Relaxed structures from a DFT study of the reaction Ni(CH2CHCH2)(Cp)* → Ni(cyclo[CCHCHCHCH])(CH2CHCH2)* + H* on Si-terminated NiSi2(111) precovered with 5.2 CH3 per nm²

They can include metastable forms and reference structures, such as a clean host or a free molecule. Learned potentials proposed many of the starting structures, and made any amorphous part.

A slab (C6H18Ni36Si72), relaxed in rev-vdW-DF2 with the first 54 atoms held:
132
Lattice="11.5344 0 0 -5.7672 9.9891 0 0 0 30" pbc="T T F"
Si 0 2.22 6
Si 3.845 2.22 6
Si 7.69 2.22 6
Si -1.922 5.55 6
Si 1.922 5.55 6
Si 5.767 5.55 6
Si -3.845 8.879 6
Si 0 8.879 6
Si 3.845 8.879 6
Ni 1.922 1.11 6.785
Ni 5.767 1.11 6.785
Ni 9.612 1.11 6.785
Ni 0 4.44 6.785
Ni 3.845 4.44 6.785
Ni 7.69 4.44 6.785
Ni -1.922 7.769 6.785
Ni 1.922 7.769 6.785
Ni 5.767 7.769 6.785
Si 0 0 7.57
Si 3.845 0 7.57
Si 7.69 0 7.57
Si -1.922 3.33 7.57
Si 1.922 3.33 7.57
Si 5.767 3.33 7.57
Si -3.845 6.659 7.57
Si 0 6.659 7.57
Si 3.845 6.659 7.57
Si 1.922 1.11 9.139
Si 5.767 1.11 9.139
Si 9.612 1.11 9.139
Si 0 4.44 9.139
Si 3.845 4.44 9.139
Si 7.69 4.44 9.139
Si -1.922 7.769 9.139
Si 1.922 7.769 9.139
Si 5.767 7.769 9.139
Ni 0 0 9.924
Ni 3.845 0 9.924
Ni 7.69 0 9.924
Ni -1.922 3.33 9.924
Ni 1.922 3.33 9.924
Ni 5.767 3.33 9.924
Ni -3.845 6.659 9.924
Ni 0 6.659 9.924
Ni 3.845 6.659 9.924
Si 0 2.22 10.709
Si 3.845 2.22 10.709
Si 7.69 2.22 10.709
Si -1.922 5.55 10.709
Si 1.922 5.55 10.709
Si 5.767 5.55 10.709
Si -3.845 8.879 10.709
Si 0 8.879 10.709
Si 3.845 8.879 10.709
Si -1.892 3.311 12.287
Si 1.952 3.312 12.299
Si 5.8 3.313 12.301
Si -3.81 6.642 12.29
Si 0.03 6.645 12.279
Si 3.875 6.643 12.29
Si -5.736 9.971 12.286
Si -1.891 9.975 12.289
Si 1.952 9.971 12.276
Ni 0.026 2.199 13.048
Ni 7.725 2.194 13.038
Ni -1.885 5.534 13.032
Ni 1.949 5.541 13.04
Ni -3.806 8.858 13.036
Ni 0.033 8.86 13.029
Ni 3.871 8.861 13.037
Ni 3.88 2.199 13.06
Ni 5.806 5.537 13.055
Si 1.953 1.087 13.826
Si 5.805 1.082 13.829
Si 9.644 1.086 13.845
Si 0.032 4.416 13.826
Si 3.87 4.428 13.798
Si 7.733 4.415 13.801
Si -1.886 7.752 13.824
Si 1.955 7.757 13.842
Si 5.8 7.76 13.822
Si 0.049 8.848 15.443
Si 3.897 8.838 15.449
Si 0.047 2.191 15.493
Si 3.902 2.188 15.539
Si 7.754 2.185 15.48
Si -1.869 5.515 15.477
Si 1.973 5.527 15.488
Si 5.833 5.521 15.539
Si -3.775 8.845 15.481
Ni 3.898 4.419 16.04
Ni 7.754 4.4 16.044
Ni 1.969 1.076 16.084
Ni 5.834 1.07 16.088
Ni 9.666 1.057 16.119
Ni 0.053 4.417 16.084
Ni -1.854 7.731 16.079
Ni 1.964 7.749 16.117
Ni 5.83 7.749 16.08
Si -1.867 3.297 16.94
Si 1.978 3.308 16.935
Si 5.827 3.304 16.926
Si -3.78 6.618 16.936
Si 0.038 6.624 16.923
Si 3.897 6.633 16.929
Si -5.706 9.948 16.909
Si -1.869 9.949 16.942
Si 1.962 9.958 16.908
C -1.834 3.212 18.837
C 1.971 3.324 18.839
C 5.805 3.291 18.829
C -3.777 6.613 18.84
C 3.847 6.752 18.824
C -1.892 9.896 18.84
H 3.788 7.817 19.099
H 1.314 2.529 19.219
H 5.11 2.523 19.193
H 8.863 2.6 19.202
H -0.899 2.731 19.158
H 6.806 3.05 19.213
H 2.983 3.164 19.235
H 1.599 4.296 19.197
H 5.493 4.266 19.23
H 7.105 5.818 19.227
H 2.955 6.238 19.213
H -2.754 6.444 19.207
H -4.138 7.58 19.221
H -2.75 9.3 19.181
H -0.962 9.433 19.205
H 3.78 0.916 19.264
H -1.889 4.218 19.278
H 4.748 6.32 19.282
